Computed values

low-density amorphous InGaZnO₄ (5.53 g/cm³), O atom (bonded to 1 Ga and 2 Zn; 3.69 Å from the defect) at interstitial H (charge -1; as a hydroxyl; nearest metals Zn at 2.5 Å, Zn at 2.5 Å, Zn at 2.7 Å, Zn at 3.2 Å and Zn at 3.6 Å) by HSE06 on r2SCAN geometries (remark: such values missed their lab check; a learned potential made the glass; it may ionize in a larger cell; metals trap two of the electrons, and in HSE06 such forms are almost never as stable as charge +1; includes a lasting rearrangement of the glass) => ¹⁷O NMR quadrupolar coupling parameter C_Q 5.10 MHz